Calculated properties

Within HSE06 hybrid DFT, a (11-20) slab of Cd4 S1 Se4 Zn1 in #160 (8.4 Å thick film) is found to have an electron affinity of 3.96 eV.